{"formula": "NaGdSiSe4", "sg": "Pnma", "case": "ion: Na, by: vacancy, directions: 1", "xc": "a learned potential (on structures that it relaxed and DFT didn't)", "E_m(V_Na) along the lowest-barrier path (MLIP) [eV]": 0.55}
{"formula": "Na4TeO5", "sg": "P-1", "case": "ion: Na, by: vacancy, directions: 1", "xc": "a learned potential (on structures that it relaxed and DFT didn't)", "E_m(V_Na) along the lowest-barrier path (MLIP) [eV]": 0.73}